DFT results

As10Te3 (R-3m), at 6 GPa
functional: r2SCAN+D3(BJ)
remark: doubtful
density of states within about 0.4 eV of the Fermi level: 0.223 states/eV per atom

Sr3NbFe2S9 (P-3m1)
functional: optB86b-vdW
density of states within about 0.4 eV of the Fermi level: 0.583 states/eV per atom
spin polarisation near the Fermi level: -33.98 %
largest spin moment on one atom: 2.480 μB

VMoSiGe3 (Cm)
functional: DFT-PBEsol
density of states within about 0.4 eV of the Fermi level: 0.353 states/eV per atom

Sc3IrZn2 (I4/mmm), -1% equibiaxial strain in (001)
functional: DFT-PBEsol
density of states within about 0.4 eV of the Fermi level: 0.596 states/eV per atom
energy relative to the unstrained cell: 1.841 meV/atom
mean in-plane stress, positive in tension: -1.573 GPa

InNiF6 (R-3), ISPIN = 1
functional: DFT-PBEsol
density of states within about 0.4 eV of the Fermi level: 0.574 states/eV per atom
energy relative to the ferromagnetic start: 204.4 meV per Ni atom

CaRuPb2O6 (R3), R3 order with 71% unlike pairs
functional: DFT-r2SCAN
density of states within about 0.4 eV of the Fermi level: 0.205 states/eV per atom
spin polarisation near the Fermi level: 44.08 %
largest spin moment on one atom: 1.510 μB
energy relative to the R-3 order with 57% unlike pairs: 61.28 meV/atom

ordered Zr0.75Ti0.25Sb (P3m1)
functional: DFT-HSE06
density of states within about 0.4 eV of the Fermi level: 0.427 states/eV per atom

Nb3SnS5Se3 (P3m1), at 1.5 GPa
functional: TASK
density of states within about 0.4 eV of the Fermi level: 0.456 states/eV per atom

Sr2Ca2Ga3GeN4 (Pm)
functional: DFT-r2SCAN
density of states within about 0.4 eV of the Fermi level: 0.166 states/eV per atom

YAg7O12 (Im-3)
functional: DFT-HSE06
density of states within about 0.4 eV of the Fermi level: 0.212 states/eV per atom

Nb5TiC3N3 (P3m1)
functional: DFT-r2SCAN
density of states within about 0.4 eV of the Fermi level: 0.490 states/eV per atom
spin polarisation near the Fermi level: 1.18 %
largest spin moment on one atom: 0.411 μB

Sr4WSnO8 (P4/mmm), under uniaxial strain of +4.5% in the [100] direction
functional: DFT-PBEsol
density of states within about 0.4 eV of the Fermi level: 0.244 states/eV per atom
energy relative to the unstrained cell: 18.15 meV/atom
uniaxial stress, positive in tension: 8.286 GPa

Ba6Bi3N2 (I4/mmm), +1% uniaxial strain along [110]
functional: DFT-HSE06
remark: doubtful: it relaxed to a cell whose proportions differ from the given one's by over 8%
density of states within about 0.4 eV of the Fermi level: 0.564 states/eV per atom
energy relative to the unstrained cell: 0.339 meV/atom
uniaxial stress, positive in tension: 0.401 GPa

UGa (P-6m2)
functional: DFT (LDA)
density of states within about 0.4 eV of the Fermi level: 1.863 states/eV per atom
energy relative to the Cmmm structure: -203.1 meV/atom

PuTl3 (Pm-3m)
functional: DFT-HSE06
density of states within about 0.4 eV of the Fermi level: 1.014 states/eV per atom

Pt3AuBi8 (R-3), using the Pt3AuSb8 cell parameters
functional: DFT-r2SCAN
density of states within about 0.4 eV of the Fermi level: 0.300 states/eV per atom